First-principles data

At the PBEsol level, Cd₂NiPd₅ (space group I4/mmm, #139) shows a density of states within about 0.2 eV of the Fermi energy of 0.987 states/eV per atom, a DOS spin polarization near EF of -30.73 % and a largest single-site spin moment (m_max) of 0.664 μ_B.

At the rev-vdW-DF2 level, PdSe₃Si (space group C2/m, #12) (ε_[100] = +1%, uniaxial) shows a mean atomic volume of 24.0 A^3/atom.

At the HSE06 level, Cu₄O₆SnZr (space group Cm, #8) shows a calculated min. direct gap of 1.225 eV.

According to r2SCAN, VF3 (space group Pm-3m) (spins up-up-down-down) has a density of states within about 0.4 eV of the Fermi energy of 0.637 states/eV per atom, a largest single-site spin moment (m_max) of 1.530 μ_B and a relative energy (FM start = 0) of 34.03 meV per V atom.